{"compound": "sellaite (magnesium difluoride)", "system": "ε_biaxial = -2.4%, strain plane (001)", "observed": "unstrained MgF2 (P42/mnm): optical gap = 11.8 eV (single crystal, approximate one-photon absorption edge)", "method": "HSE06@PBE", "calculated widest gap in the density of states around E_F [eV]": 9.548, "calculated ε(lowest unoccupied) − ε(highest occupied) [eV]": 9.548}